Calculated properties

- cubic ZnInF<sub>3</sub> in Pm-3m, No. 221: r2SCAN meta-GGA electron DOS effective mass 1.1 m0, N<sub>C</sub> (300 K) 3e+19 per cm³, energy difference between the first and second conduction bands 3.65 eV, m<sub>h</sub>* 1.6 m0, hole DOS effective mass 3.6 m0, valence band effective density of states N<sub>v</sub> at 300 K 1.7e+20 per cm³
- trigonal CsNaSiF<sub>6</sub> in P312, No. 149: r2SCAN meta-GGA electron DOS effective mass 0.62 m0, N<sub>C</sub> (300 K) 1.2e+19 per cm³, energy difference between the first and second conduction bands 2.32 eV, m<sub>h</sub>* 47 m0, hole DOS effective mass 31 m0, valence band effective density of states N<sub>v</sub> at 300 K 4.4e+21 per cm³
- K2VF6 in C2/m: r2SCAN+U electron DOS effective mass 17 m0, N<sub>C</sub> (300 K) 1.8e+21 per cm³, E(next same-spin CB) − E(lowest CB) 0.00 eV, exchange splitting between the conduction band minima of the two spin channels 0.71 eV, m<sub>h</sub>* 12 m0, hole DOS effective mass 5.7 m0
- monoclinic Sr<sub>2</sub>SnSe<sub>4</sub> in P2<sub>1</sub>/m, No. 11: r2SCAN+rVV10 electron DOS effective mass 0.44 m0, N<sub>C</sub> (300 K) 7.3e+18 per cm³, energy difference between the first and second conduction bands 0.11 eV, m<sub>h</sub>* 0.60 m0, hole DOS effective mass 1.0 m0, valence band effective density of states N<sub>v</sub> at 300 K 2.5e+19 per cm³
- triclinic nickel manganite (NiMn<sub>2</sub>O<sub>4</sub>) in P1, No. 1: r2SCAN+U electron DOS effective mass 1.9 m0, N<sub>C</sub> (300 K) 6.3e+19 per cm³, E(next same-spin CB) − E(lowest CB) 0.02 eV, exchange splitting between the conduction band minima of the two spin channels 1.17 eV, m<sub>h</sub>* 3.4 m0, hole DOS effective mass 2.2 m0
- rhombohedral CrZr<sub>6</sub>I<sub>12</sub> in R-3, No. 148: r2SCAN+rVV10 electron DOS effective mass 5.0 m0, N<sub>C</sub> (300 K) 2.8e+20 per cm³, energy difference between the first and second conduction bands 0.52 eV, m<sub>h</sub>* 6.7 m0, hole DOS effective mass 10 m0, valence band effective density of states N<sub>v</sub> at 300 K 8.4e+20 per cm³
- Rb2LiGaF6 in R-3m: r2SCAN meta-GGA electron DOS effective mass 0.60 m0, N<sub>C</sub> (300 K) 1.2e+19 per cm³, energy difference between the first and second conduction bands 1.20 eV, m<sub>h</sub>* 12 m0, hole DOS effective mass 12 m0, valence band effective density of states N<sub>v</sub> at 300 K 1e+21 per cm³
- triclinic C<sub>30</sub>H<sub>28</sub>N<sub>6</sub>NiO<sub>4</sub>S<sub>2</sub> in P-1, No. 2: r2SCAN+rVV10 electron DOS effective mass 5.4 m0, N<sub>C</sub> (300 K) 3.2e+20 per cm³, energy difference between the first and second conduction bands 0.24 eV, m<sub>h</sub>* 22 m0, hole DOS effective mass 10 m0, valence band effective density of states N<sub>v</sub> at 300 K 8e+20 per cm³
- triclinic V(C<sub>4</sub>O<sub>4</sub>)(OH)·3H<sub>2</sub>O in P-1, No. 2: r2SCAN+U+rVV10 electron DOS effective mass 15 m0, N<sub>C</sub> (300 K) 1.5e+21 per cm³, E(next same-spin CB) − E(lowest CB) 0.02 eV, exchange splitting between the conduction band minima of the two spin channels 0.88 eV, m<sub>h</sub>* 5.2 m0, hole DOS effective mass 5.6 m0
- cubic Fr<sub>2</sub>HoAgBr<sub>6</sub> in Fm-3m, No. 225: r2SCAN+rVV10 electron DOS effective mass 0.29 m0, N<sub>C</sub> (300 K) 3.9e+18 per cm³, energy difference between the first and second conduction bands 0.47 eV, m<sub>h</sub>* 0.84 m0, hole DOS effective mass 6.9 m0, valence band effective density of states N<sub>v</sub> at 300 K 4.6e+20 per cm³
- cubic antiperovskite Ca<sub>3</sub>GeO: r2SCAN meta-GGA electron DOS effective mass 0.27 m0, N<sub>C</sub> (300 K) 3.6e+18 per cm³, energy difference between the first and second conduction bands 0.00 eV, m<sub>h</sub>* 0.11 m0, hole DOS effective mass 0.32 m0, valence band effective density of states N<sub>v</sub> at 300 K 4.5e+18 per cm³
- orthorhombic Na<sub>2</sub>CaCuBr<sub>5</sub> in Cmc2<sub>1</sub>, No. 36: r2SCAN+rVV10 electron DOS effective mass 0.31 m0, N<sub>C</sub> (300 K) 4.4e+18 per cm³, energy difference between the first and second conduction bands 0.46 eV, m<sub>h</sub>* 3.5 m0, hole DOS effective mass 4.9 m0, valence band effective density of states N<sub>v</sub> at 300 K 2.7e+20 per cm³
- triclinic C<sub>34</sub>H<sub>31</sub>NO<sub>2</sub> in P1, No. 1: r2SCAN+rVV10 electron DOS effective mass 6.8 m0, N<sub>C</sub> (300 K) 4.5e+20 per cm³, energy difference between the first and second conduction bands 0.16 eV, m<sub>h</sub>* 11 m0, hole DOS effective mass 9.6 m0, valence band effective density of states N<sub>v</sub> at 300 K 7.5e+20 per cm³
- cubic LiLaPdSn in F-43m, No. 216: r2SCAN meta-GGA electron DOS effective mass 2.6 m0, N<sub>C</sub> (300 K) 1e+20 per cm³, energy difference between the first and second conduction bands 1.56 eV, m<sub>h</sub>* 0.25 m0, hole DOS effective mass 1.4 m0, valence band effective density of states N<sub>v</sub> at 300 K 4.3e+19 per cm³
- orthorhombic AmSb<sub>3</sub>O<sub>9</sub> in Cmcm, No. 63: r2SCAN meta-GGA electron DOS effective mass 2.6 m0, N<sub>C</sub> (300 K) 1e+20 per cm³, E(next same-spin CB) − E(lowest CB) 0.06 eV, exchange splitting between the conduction band minima of the two spin channels 0.80 eV, m<sub>h</sub>* 37 m0, hole DOS effective mass 19 m0
- Rb3Cd2MnBr9 in P-3m1: r2SCAN+U+rVV10 electron DOS effective mass 0.23 m0, N<sub>C</sub> (300 K) 2.8e+18 per cm³, E(next same-spin CB) − E(lowest CB) 1.70 eV, m<sub>h</sub>* 0.66 m0, hole DOS effective mass 1.4 m0, valence band effective density of states N<sub>v</sub> at 300 K 4.2e+19 per cm³
- C16H10CdN4O4S2 in P-1: r2SCAN+rVV10 electron DOS effective mass 9.4 m0, N<sub>C</sub> (300 K) 7.2e+20 per cm³, energy difference between the first and second conduction bands 0.00 eV, m<sub>h</sub>* 6.9 m0, hole DOS effective mass 5.9 m0, valence band effective density of states N<sub>v</sub> at 300 K 3.6e+20 per cm³
- Na2Pb2InBr7 in Imm2: r2SCAN+rVV10 electron DOS effective mass 1.0 m0, N<sub>C</sub> (300 K) 2.6e+19 per cm³, energy difference between the first and second conduction bands 0.11 eV, m<sub>h</sub>* 0.34 m0, hole DOS effective mass 0.82 m0, valence band effective density of states N<sub>v</sub> at 300 K 1.9e+19 per cm³
- tetragonal Sr<sub>2</sub>TeF<sub>2</sub> in I4/mmm, No. 139: r2SCAN meta-GGA electron DOS effective mass 1.6 m0, N<sub>C</sub> (300 K) 5.3e+19 per cm³, energy difference between the first and second conduction bands 0.58 eV, m<sub>h</sub>* 0.65 m0, hole DOS effective mass 5.2 m0, valence band effective density of states N<sub>v</sub> at 300 K 3e+20 per cm³
- cubic Ba<sub>4</sub>CuNb<sub>3</sub>O<sub>12</sub> in Im-3m, No. 229: r2SCAN meta-GGA electron DOS effective mass 6.0 m0, N<sub>C</sub> (300 K) 3.7e+20 per cm³, energy difference between the first and second conduction bands 0.00 eV, m<sub>h</sub>* 1.5 m0, hole DOS effective mass 8.2 m0, valence band effective density of states N<sub>v</sub> at 300 K 5.9e+20 per cm³
- orthorhombic CaHf(PO<sub>4</sub>)<sub>2</sub> in Pnma, No. 62: r2SCAN meta-GGA electron DOS effective mass 11 m0, N<sub>C</sub> (300 K) 9.2e+20 per cm³, energy difference between the first and second conduction bands 0.00 eV, m<sub>h</sub>* 3.3 m0, hole DOS effective mass 5.6 m0, valence band effective density of states N<sub>v</sub> at 300 K 3.4e+20 per cm³
- rhombohedral YAgS<sub>2</sub> in R-3m, No. 166: r2SCAN+rVV10 electron DOS effective mass 2.2 m0, N<sub>C</sub> (300 K) 8.1e+19 per cm³, energy difference between the first and second conduction bands 1.12 eV, m<sub>h</sub>* 0.68 m0, hole DOS effective mass 1.1 m0, valence band effective density of states N<sub>v</sub> at 300 K 2.8e+19 per cm³
- triclinic KMn(SeO<sub>4</sub>)<sub>2</sub> in P-1, No. 2: r2SCAN meta-GGA electron DOS effective mass 16 m0, N<sub>C</sub> (300 K) 1.6e+21 per cm³, E(next same-spin CB) − E(lowest CB) 1.07 eV, m<sub>h</sub>* 5.5 m0, hole DOS effective mass 7.5 m0, valence band effective density of states N<sub>v</sub> at 300 K 5.2e+20 per cm³
- tetragonal ZnGaAlTe<sub>4</sub> in I-4, No. 82: r2SCAN+rVV10 electron DOS effective mass 0.39 m0, N<sub>C</sub> (300 K) 6.2e+18 per cm³, energy difference between the first and second conduction bands 0.56 eV, m<sub>h</sub>* 0.60 m0, hole DOS effective mass 2.0 m0, valence band effective density of states N<sub>v</sub> at 300 K 7.1e+19 per cm³